formula  symmetry  theory  result
Co2FeTi  P4/mmm  r²SCAN  Ti 3d partial density of states at the Fermi level per eV per Ti atom 0.59; Fe 3d partial density of states at the Fermi level per eV per Fe atom 0.19; Co 3d partial density of states at the Fermi level per eV per Co atom 0.13
V2AuO6  Ibam  HSE06  theoretical Eg 1.63 eV
Au3RhNb12  Pmmm  r²SCAN  density of states at the Fermi level 1.32 per eV per atom
Pd13In9  C2/m  r²SCAN  resistivity × MFP, worst axis 19.2 ×10⁻¹⁶ Ω m²
CaAgCrCl6  P-31c  r2SCAN+U  hull distance 26 meV per atom; calculated density 3.16 g cm⁻³
RhNiCa2O6  C2/m  r2SCAN+U  distance between the nearest rhodium and oxygen atoms 1.92 angstrom; distance between the nearest nickel and oxygen atoms 2.00 angstrom; distance between the nearest calcium and oxygen atoms 2.29 angstrom
NaZnZr2F11  C2/m  r²SCAN  effective mass of electrons 5.50 m0
Rh4InBi12  Im-3  r2SCAN+rVV10  G-modulus 37.4 GPa; E-modulus 97.6 GPa; Poisson ratio (ν) 0.30; calculated density 11 g cm⁻³; K 82.7 GPa; elastic anisotropy index Aᵁ 0.52